Calculated properties

hafnium molybdenum nitride (Hf2Mo3N4) (P-3m1) was studied in WC, where its average DOS within approximately ±0.2 eV of the Fermi level equals 0.451 states/eV per atom.
Within DFT (LDA), BC2V6 (R-3) ((0001) biaxial strain, ε = -0.5%) is found to have an average DOS within approximately ±0.2 eV of the Fermi level of 0.823 states/eV per atom.